Within PBE, the (11-20) surface of hexagonal MoNbN2 (space group P-6m2) (8.9 Å film) is found to have an electronic DOS in a window of about ±0.2 eV centered on the Fermi energy of 0.427 states/eV per atom.

Within LDA, a (100) film of WTa (about 10 Å thick, with Mo for the outermost Ta) (remark: doubtful) is found to have an electronic DOS in a window of about ±0.2 eV centered on the Fermi energy of 1.464 states/eV per atom.

A (100) film of NiPdGeSi (about 8 Å thick (on the ordered crystal's own axes), with Zr for the outermost Ge) was studied in PBE, where its electronic DOS in a window of about ±0.2 eV centered on the Fermi energy equals 0.308 states/eV per atom.

Within PBE, the (111) surface of L12 Al3Li (11.6 Å film) is found to have an electronic DOS in a window of about ±0.2 eV centered on the Fermi energy of 0.418 states/eV per atom.

Within PBE, a (11-20) film of Rh (about 8 Å thick, with Mo for the outermost Rh) is found to have an electronic DOS in a window of about ±0.2 eV centered on the Fermi energy of 1.758 states/eV per atom.

Within LDA, tetragonal FeMnO2 (space group I41/amd) is found to have an electronic DOS in a window of about ±0.2 eV centered on the Fermi energy of 0.880 states/eV per atom, a spin polarization around the Fermi energy of -36.00 % and a maximum local spin moment of 4.033 μ_B.

Within PW91, orthorhombic Pd2ZnMn (space group Pmmm) is found to have an electronic DOS in a window of about ±0.2 eV centered on the Fermi energy of 0.307 states/eV per atom, a Fermi velocity averaged over the Fermi surface of 6.296 10⁵ m/s, a spin polarization around the Fermi energy of -15.78 % and a maximum local spin moment of 3.907 μ_B.

Within LDA, the (010) surface of orthorhombic PtGe2 (space group Pnnm) (15.5 Å film) is found to have an electronic DOS in a window of about ±0.2 eV centered on the Fermi energy of 0.457 states/eV per atom.

The (10-10) surface of NiAs-type CuSn (7.1 Å film) was studied in r2SCAN, where its electronic DOS in a window of about ±0.2 eV centered on the Fermi energy equals 0.468 states/eV per atom.

Within PBEsol, a (100) film of Mo2SiGe (about 10 Å thick, with Nb for the outermost Mo) is found to have an electronic DOS in a window of about ±0.2 eV centered on the Fermi energy of 0.641 states/eV per atom.

Within LDA, the (100) surface of tetragonal NiCuSrAs2 (space group I-4m2) (4.1 Å film) (remark: doubtful) is found to have an electronic DOS in a window of about ±0.2 eV centered on the Fermi energy of 0.338 states/eV per atom.

The (111) surface of L12 Al3Sc (7.1 Å film) was studied in r2SCAN, where its electronic DOS in a window of about ±0.2 eV centered on the Fermi energy equals 0.504 states/eV per atom.

The (100) surface of ZrTa4C5 (space group C2/m) (18.3 Å film) was studied in r2SCAN, where its electronic DOS in a window of about ±0.2 eV centered on the Fermi energy equals 0.302 states/eV per atom.

The (010) surface of Ga (space group Cmce) (3.9 Å film) was studied in r2SCAN (remark: doubtful), where its electronic DOS in a window of about ±0.2 eV centered on the Fermi energy equals 0.340 states/eV per atom.

The (010) surface of monoclinic Ti2Zr3C5 (space group C2/m) (6.9 Å film) was studied in PBE, where its electronic DOS in a window of about ±0.2 eV centered on the Fermi energy equals 0.207 states/eV per atom.

Within PBE, the (10-10) surface of Au5CuSn6 (space group P-3m1) (3.8 Å film) (remark: doubtful) is found to have an electronic DOS in a window of about ±0.2 eV centered on the Fermi energy of 0.668 states/eV per atom.

Within LDA (VWN), a sheet of rhombohedral NiTe (space group R-3m) (2 layers) is found to have an electronic DOS in a window of about ±0.2 eV centered on the Fermi energy of 0.737 states/eV per atom.

Within r2SCAN, MgAg3 (space group I4/mmm) is found to have an electronic DOS in a window of about ±0.2 eV centered on the Fermi energy of 0.271 states/eV per atom and a Fermi velocity averaged over the Fermi surface of 13.63 10⁵ m/s.

Within LDA, the (110) surface of tetragonal Au4Ti (space group I4/m) (9.1 Å film) is found to have an electronic DOS in a window of about ±0.2 eV centered on the Fermi energy of 0.766 states/eV per atom.

Within PBE, a (001) film of ZrC (about 9 Å thick) is found to have an electronic DOS in a window of about ±0.2 eV centered on the Fermi energy of 0.158 states/eV per atom.

The (11-20) surface of rhombohedral Ag (space group R-3m) (4.3 Å film) was studied in SCC-DFTB (tight binding), where its electronic DOS in a window of about ±0.2 eV centered on the Fermi energy equals 0.320 states/eV per atom.

The (110) surface of tetragonal TaTiC2 (space group P4/mmm) (8.8 Å film) was studied in r2SCAN, where its electronic DOS in a window of about ±0.2 eV centered on the Fermi energy equals 0.238 states/eV per atom.

Within LDA, orthorhombic W2GeSi3 (space group Amm2) (remark: doubtful) is found to have an electronic DOS in a window of about ±0.2 eV centered on the Fermi energy of 0.121 states/eV per atom.

A sheet of monoclinic WNbTe4 (space group Cm) (1 layer) was studied in LDA, where its electronic DOS in a window of about ±0.2 eV centered on the Fermi energy equals 0.683 states/eV per atom.

Within PBE, the (100) surface of tetragonal RuWN (space group P4/nmm) (4.2 Å film) is found to have an electronic DOS in a window of about ±0.2 eV centered on the Fermi energy of 0.704 states/eV per atom.

Within r2SCAN, the (11-20) surface of hexagonal Ge3C (space group P-6m2) (3.6 Å film) is found to have an electronic DOS in a window of about ±0.2 eV centered on the Fermi energy of 0.280 states/eV per atom.

Within LDA (VWN), a sheet of trigonal VS2 (space group P-3m1) (3 layers) is found to have an electronic DOS in a window of about ±0.2 eV centered on the Fermi energy of 0.674 states/eV per atom.

orthorhombic Pd2GeSi (space group Pmn21) was studied in r2SCAN, where its electronic DOS in a window of about ±0.2 eV centered on the Fermi energy equals 0.231 states/eV per atom.

The (001) surface of monoclinic VTiSi4 (space group P2/c) (4.1 Å film) was studied in revPBE, where its electronic DOS in a window of about ±0.2 eV centered on the Fermi energy equals 0.703 states/eV per atom.

The (001) surface of C54 TiSi2 (space group Fddd) (12.7 Å film) was studied in AM05, where its electronic DOS in a window of about ±0.2 eV centered on the Fermi energy equals 0.555 states/eV per atom.

Within PBE, a (0001) film of Pb (about 15 Å thick, with Ge for the outermost Pb) is found to have an electronic DOS in a window of about ±0.2 eV centered on the Fermi energy of 0.577 states/eV per atom.

The (010) surface of orthorhombic W2TaTi (space group Cmm2) (4.5 Å film) was studied in PBE, where its electronic DOS in a window of about ±0.2 eV centered on the Fermi energy equals 1.186 states/eV per atom.